Simulation summary

monoclinic RbCuFeO2 (C2/m, no. 12) by r2SCAN -> magnetic moment 0.00 μB per atom
hexagonal BaSrMn2O6 (P-6m2, no. 187) by PBE (remark: not the ground state) -> magnetic moment 0.60 μB per atom
elpasolite Rb2KVF6, -3.6% [111] uniaxial strain by PBE -> magnetic moment 0.20 μB per atom
WV2MoO10, sheet, +0.5% biaxial strain in its plane by PBE -> magnetic moment 0.14 μB per atom
trigonal MoReS3Se (P3m1, no. 156) by PBE+D3(BJ) -> magnetic moment 0.08 μB per atom
BaMnO3 (Pm-3m) by RPBE -> magnetic moment 0.00 μB per atom
trigonal TiWAg2S4 (P3m1, no. 156), under 1 GPa pressure by PBEsol -> magnetic moment 0.03 μB per atom
CrSbS3, sheet by LDA -> magnetic moment 0.58 μB per atom
monoclinic Fe4PtNi3 (C2/m, no. 12), +1% (001) biaxial strain by PBEsol -> magnetic moment 1.60 μB per atom
trigonal MoVS2Se2 (P3m1, no. 156) by PBE+D3(BJ) -> magnetic moment 0.13 μB per atom
trigonal CoNiCu (P3m1, no. 156), -2.4% [11-20] uniaxial strain by PBEsol -> magnetic moment 0.74 μB per atom
tetragonal RuCr2Pd (P4/mmm, no. 123) by PBEsol -> magnetic moment 0.00 μB per atom
VHfSSe3 (P3m1), +2% uniaxial strain along [11-20], other dimensions held by PBE+D3(BJ) -> magnetic moment 0.17 μB per atom
orthorhombic InCo3Ga2O9 (Cmcm, no. 63) by r2SCAN -> magnetic moment 0.00 μB per atom
KNaFeF4 (I4mm) by r2SCAN -> magnetic moment 0.00 μB per atom
rhombohedral FeB2N3 (R32, no. 155), (0001) biaxial strain, ε∥ = -2.4%, ε⊥ = 0 by rev-vdW-DF2 -> magnetic moment 0.17 μB per atom
orthorhombic RuPd2Co3Si3 (Amm2, no. 38) by PBEsol -> magnetic moment 0.23 μB per atom
orthorhombic MgCu2CrF7 (Imma, no. 74) by PBE+U -> magnetic moment 0.27 μB per atom
orthorhombic HFeSe2 (Pnnm, no. 58) by PBE -> magnetic moment 0.20 μB per atom
hexagonal MoCoGe (P-62m, no. 189) by r2SCAN -> magnetic moment 0.57 μB per atom
K2NiF4-type Sr2VO4 by WC -> magnetic moment 0.12 μB per atom
rhombohedral CoZnO2 (R-3m, no. 166), initial structure: C2/m by PW91 -> magnetic moment 0.75 μB per atom
monoclinic BiMn2VO7 (Cm, no. 8), +1% (001) biaxial strain by PBE+U -> magnetic moment 0.73 μB per atom
rhombohedral AlV3O6 (R3, no. 146) by PBE -> magnetic moment 0.60 μB per atom
MnSi (P63/mmc), started as NiAs type by r2SCAN -> magnetic moment 1.02 μB per atom [experiment: MnSi (P213): saturation moment per atom = 0.2 μB (below Curie temperature)]
tetragonal FeAu2Ni (P4/mmm, no. 123) by r2SCAN -> magnetic moment 0.86 μB per atom
monoclinic MnZnSb2O7 (C2, no. 5) by PBE -> magnetic moment 0.45 μB per atom
monoclinic MnCoW2O8 (P2, no. 3), -0.75% [001] uniaxial strain by PBEsol -> magnetic moment 0.63 μB per atom
orthorhombic HfVTi2O8 (Cmm2, no. 35), +0.5% (100) biaxial strain by optB86b-vdW -> magnetic moment 0.08 μB per atom
tetragonal MnAl2Te4 (I-42m, no. 121), [001]–[100] shear strain: +1.8% by PBEsol -> magnetic moment 0.00 μB per atom
Li2Cr3NbO8 (Cc) by r2SCAN -> magnetic moment 0.00 μB per atom
tetragonal CsRbFe2F8 (P4/nmm, no. 129) by r2SCAN -> magnetic moment 0.00 μB per atom